* simmonsite (AlLiNa₂F₆), hole carriers: HSE06+SOC (remark: The holes are so heavy that they may hop rather than move in bands, which the calculation assumes) thermoelectric power (TEP) at 300 K with doping of 1e+18 per cubic centimetre 864 uV/K, thermoelectric power (TEP) at 300 K with doping of 1e+19 per cubic centimetre 665 uV/K, thermoelectric power (TEP) at 300 K with doping of 1e+20 per cubic centimetre 467 uV/K, thermoelectric power (TEP) at 300 K with doping of 1e+21 per cubic centimetre 268 uV/K
* V₃O₅F [Pmn2₁]: r2SCAN+U phonon free energy F_ph(50 K) 70 meV atom⁻¹, phonon free energy F_ph(100 K) 69 meV atom⁻¹, phonon free energy F_ph(200 K) 63 meV atom⁻¹, phonon free energy F_ph(298 K) 50 meV atom⁻¹, phonon free energy F_ph(600 K) -26 meV atom⁻¹, phonon free energy F_ph(1000 K) -181 meV atom⁻¹
* Bi₂CaTe₄ [R3̄m]: HSE06+SOC a-axis electrical conductivity per relaxation time σ/τ of the undoped material at 300 K 0.054 ×10¹⁸ per Ω m s, a-axis electrical conductivity per relaxation time σ/τ of the undoped material at 600 K 0.66 ×10¹⁸ per Ω m s, a-axis electrical conductivity per relaxation time σ/τ of the undoped material at 900 K 1.8 ×10¹⁸ per Ω m s, intrinsic c-axis conductivity per unit relaxation time (σ_c/τ) at T = 300 K 0.0048 ×10¹⁸ per Ω m s, intrinsic c-axis conductivity per unit relaxation time (σ_c/τ) at T = 600 K 0.061 ×10¹⁸ per Ω m s, intrinsic c-axis conductivity per unit relaxation time (σ_c/τ) at T = 900 K 0.17 ×10¹⁸ per Ω m s
* rock-salt rubidium bromide, hole carriers: r2SCAN+SOC thermoelectric power (TEP) at 900 K with doping of 1e+18 per cubic centimetre 834 uV/K, thermoelectric power (TEP) at 900 K with doping of 1e+19 per cubic centimetre 636 uV/K, thermoelectric power (TEP) at 900 K with doping of 1e+20 per cubic centimetre 438 uV/K, thermoelectric power (TEP) at 900 K with doping of 1e+21 per cubic centimetre 243 uV/K
* VSrO₃ [P1̄]: r2SCAN+U Sr phonon band center 123 cm⁻¹, V phonon band center 349 cm⁻¹, O phonon band center 419 cm⁻¹
* double perovskite ReCoCa₂O₆: r2SCAN+U per-axis rms displacement of Ca atoms from equilibrium at 0 K 0.049 angstrom, per-axis rms displacement of Co atoms from equilibrium at 0 K 0.040 angstrom, per-axis rms displacement of Re atoms from equilibrium at 0 K 0.027 angstrom, per-axis rms displacement of O atoms from equilibrium at 0 K 0.057 angstrom
* Sn₂La₅O₁₂ [C2/m]: r2SCAN phonon free energy F_ph(50 K) 52 meV atom⁻¹, phonon free energy F_ph(100 K) 50 meV atom⁻¹, phonon free energy F_ph(200 K) 38 meV atom⁻¹, phonon free energy F_ph(298 K) 18 meV atom⁻¹, phonon free energy F_ph(600 K) -84 meV atom⁻¹, phonon free energy F_ph(1000 K) -276 meV atom⁻¹
* Zr2Ni2AlBi [I-42d]: r2SCAN largest thickness-shear coupling k² 0.0 %, highest e_31,f under substrate clamping 0.07 C/m², largest energy harvesting figure of merit e_31,f²/ε 0.02 GPa